Calculated properties

Within PBEsol at r2SCAN's lattice, Mg on Si's site next to Ti on Si's site in beta-Si3N4 (P63/m) (charge -1, C1 symmetry) is found to have a ⟨d(Mg–N)⟩ over 3 N neighbors of the defect Mg of 1.937 Å.